{"compound": "bare α-quartz SiO2(0001), closed by siloxane bridges", "system": "reaction HfCl4 → HfCl3* + Cl* (dissociative adsorption), periodic surface cell, 1.44 nm²", "method": "ωB97M-V//r²SCAN+rVV10", "remark": "not checked against measurements; may be largely strain", "reaction energy (from the separated reactants to the product) [eV]": 3.02}
{"compound": "bare molybdenum(110)", "system": "reaction [C6H17N2Si]* + Mo(MeCp)(CO)2(NO) → [C6H17N2Si]Mo(MeCp)(CO)(NO)* + CO (Mo(MeCp)(CO)2(NO) = dicarbonyl(methylcyclopentadienyl)(nitrosyl)molybdenum) at a full inhibitor layer of bis(dimethylamino)dimethylsilane (bound by SiMe2(NMe2)2 → SiC6H17N2* + ½ H2; 2.0 per nm²), simulation cell cross-section 1.54 nm²", "method": "r²SCAN+rVV10", "remark": "not checked against measurements", "reaction energy (from the separated reactants to the adsorbed products) [eV]": 1.06}